Computed values

LDA predicts that Ge substituting for Si in Sc3MnAl3Si2 [P31m] (1 in 6) (remark: not the ground state) has a DOS near EF (about ±0.4 eV) of 0.543 states/eV per atom, a spin polarization near EF of -43.39 %, a total spin magnetic moment of the cell of 4.639 μB and a maximum atom-resolved spin moment of 2.131 μB.

HSE predicts that a neutral In-site vacancy (V_In) (6-fold site) in palladium indium sulfide Pd3In2S2 [R-3m] (calculated in a cell of 28 atoms) has a DOS near EF (about ±0.4 eV) of 0.335 states/eV per atom.

GGA-PBEsol predicts that Ga at the Co position (Ga_Co) (next to 4 Co, 4 Pd and 4 Pt) in intermetallic Co4Pt3Pd [P4/mmm] (12.5% Ga substitution) has a DOS near EF (about ±0.4 eV) of 1.158 states/eV per atom, a spin polarization near EF of -58.34 %, a total spin magnetic moment of the cell of 15.13 μB and a maximum atom-resolved spin moment of 1.923 μB.

HSE gives MoCuAl2 [P4/mmm] a DOS near EF (about ±0.4 eV) of 0.239 states/eV per atom, a spin polarization near EF of 29.38 %, a Hill shear modulus of 98.51 GPa, a VRH-averaged elastic modulus E of 244.4 GPa, an elastic stiffness c11 of 270.5 GPa and an elastic stiffness c12 of 91.27 GPa.